DFT results

[DFT-PBE] ordered Si0.5Ge0.5 [Imm2], Sb_Ge defect (next to 3 Ge and 1 Si), -1% biaxial strain in the (001) plane ({10-10} of the parent hexagonal lattice), 1 in 16 substituted: energy of substitution = 0.81 eV
[DFT-PBE] MgCd2S2Se [Cm], Br_S defect (next to 3 Cd and 1 Mg), ε_biaxial = -2.4%, strain plane (11-20) in the ordered-cell basis, doping level 1/8 (remark: doubtful: it includes the strain energy of another functional's geometry): energy of substitution = 1.13 eV
[rev-vdW-DF2] TaNbMo2Al12 [Pmmm], W_Mo defect, substitution level 1/4 (remark: doubtful: it includes the strain energy of another functional's geometry): energy of substitution = 0.47 eV
[AM05] InGaP2 [Cm], Se substituting for P (site 2 of 6), 1 in 18 (remark: doubtful: it includes the strain energy of another functional's geometry): energy of substitution = 0.60 eV
[DFT-PBEsol] ordered W0.75Mo0.25Si2 [P2/m], Hf_W defect (site 1 of 2), substitution level 1/6: energy of substitution = 0.39 eV
[DFT (LDA)] 2H-MoSe2 [P63/mmc], Bi substituting for Mo, 1 in 8 (remark: doubtful: it includes the strain energy of another functional's geometry): energy of substitution = 5.27 eV
[PET-OMat-S (machine-learned potential)] NbWTe4 [Cm], P_Te defect (site 2 of 4), substitution level 1/24 (remark: doubtful: it includes the strain energy of another functional's geometry): energy of substitution = 0.52 eV
[PBE+D3] Ga4SnO8 [C2/m], Al substituting for Ga (4-fold site), 1 in 8 (remark: doubtful: it includes the strain energy of another functional's geometry): energy of substitution = -2.92 eV
[DFT-PBEsol] ordered In0.75Al0.25N [Pm], Zn_Al defect, substitution level 1/4: energy of substitution = 3.94 eV
[DFT (r2SCAN)] chalcopyrite silver indium sulfide [I-42d], Pt_Ag defect, substitution level 1/8: energy of substitution = 1.58 eV
[PBE+D3(BJ)] HfZrSnS6 [P3m1], La substituting for Zr, 1 in 4: energy of substitution = 1.26 eV
[PET-OMat-S (machine-learned potential)] BaCaTi2O6 [Amm2], Pb_Ba defect, substitution level 1/4: energy of substitution = 3.81 eV
[PET-OMAD-S (machine-learned potential)] Si3C [R-3m], B substituting for C, 1 in 8: energy of substitution = -0.58 eV
[DFT (LDA)] Hf2NbTi5Si8 [Pmm2], Na_Hf defect (site 1 of 2), substitution level 1/4 (remark: doubtful: it includes the strain energy of another functional's geometry): energy of substitution = 2.31 eV
[r2SCAN+D3(BJ)] MoSSe [P-6m2], Cl_Se defect, substitution level 1/8: energy of substitution = 0.59 eV
[AM05] stannite Cu2HgSiTe4 [I-42m], B_Si defect, substitution level 1/4 (remark: doubtful: it includes the strain energy of another functional's geometry): energy of substitution = 1.02 eV
[DFT-PBEsol] Hf3Sn3N8 [R-3m], Sb substituting for Sn (6-fold site), 1 in 6: energy of substitution = 0.78 eV
[DFT-PBEsol] cubic cobalt hexafluorozirconate [Fm-3m], Sc_Zr defect, substitution level 1/4: energy of substitution = 0.47 eV
[DFT (r2SCAN)] ordered Sc0.5In0.5N [P3m1], C_N defect (site 4 of 6), substitution level 1/18: energy of substitution = 3.64 eV
[BLYP] Sr3Sn2O7 [Cmcm], Sb_Sn defect, substitution level 1/4: energy of substitution = 1.17 eV
[SevenNet-0 (machine-learned potential)] Ge2Si [P-1], Sn_Ge defect (site 3 of 4), substitution level 1/16: energy of substitution = 0.37 eV
[DFT (r2SCAN)] molybdenum mononitride [P63/mmc], C_N defect, substitution level 1/16: energy of substitution = 0.44 eV
[PBE+D3(BJ)] HfSnSSe3 [P3m1], Cl_S defect, substitution level 1/4: energy of substitution = -0.33 eV
[DFT (LDA)] WNbSi4 [C2/m], Re_Nb defect, substitution level 1/6 (remark: doubtful: it includes the strain energy of another functional's geometry): energy of substitution = 0.16 eV